| Crystal | Symmetry | Case | Method | Remark | Result |
|---|---|---|---|---|---|
| KGaSe<sub>2</sub>(001) surface | C2/c | 5.4 Å thick film | DFT (PBEsol) | - | E<sub>vac</sub> − E<sub>CBM</sub> 2.70 eV |
| InGaPSb | I212121 | - | OFR2 | - | calculated largest eigenvalue gap in the neighborhood of the Fermi level 0.375 eV; calculated energy gap between occupied and unoccupied states 0.375 eV |
| LaAu2Ag2 | I4/mmm | (100) surface, 6.0 Å film | WC | - | calculated band gap 0.00 eV |
| HfPdCuIn(110) surface | F-43m | 6.8 Å thick film | hybrid DFT (HSE06) | - | calculated band gap 0.00 eV |
| Fe<sub>2</sub>O<sub>3</sub> | R-3c | P<sub>O</sub>, 1 of 24 replaced | hybrid DFT (HSE06) | - | max. atomic spin moment m<sub>s</sub> 4.131 Bohr magnetons |
| SrNiGe3 | I4mm | - | hybrid DFT (HSE06) | - | calculated band gap 0.00 eV |
| Ti<sub>6</sub>In<sub>2</sub>N(111) surface | Fm-3m | 14.3 Å thick film | DFT (r2SCAN) | - | electronic density of states near the Fermi level (within about 0.2 eV) 1.182 states/eV per atom |
| CdGaNO(110) surface | Pca2<sub>1</sub> | 8.9 Å thick film | HISS | doubtful: it includes the strain energy of another functional's geometry | surface formation energy 1.60 J m-2 |
| CoNi4Cu3 | P3m1 | (11-20) surface, 3.7 Å film | hybrid DFT (HSE06) | - | vacuum work function 4.25 eV |
| Li<sub>2</sub>TlCl<sub>3</sub>(010) surface | Immm | 12.8 Å thick film | r2SCAN+SOC | - | E<sub>vac</sub> − E<sub>CBM</sub> 3.11 eV |
| CdZn<sub>3</sub>STe<sub>3</sub> | Cm | - | hybrid DFT (HSE06) | - | unit-cell parameter a 7.452 Å; b 4.305 Å; lattice parameter c 14.21 Å; density ρ 5.353 g/cm³; mean distance to the closest neighbouring atom 2.565 Å; mean bond length at the S site for 4-fold coordination 2.536 Å |
| CoPt<sub>4</sub>Ni | P4/mmm | - | EAM (force field) | - | isotropic shear modulus μ (Hill approximation) 68.31 GPa; Young's modulus E in the Hill approximation 187.4 GPa; elastic stiffness c11 360.6 GPa; elastic stiffness c12 185.4 GPa; elastic stiffness c13 214.3 GPa; elastic stiffness c33 266.2 GPa |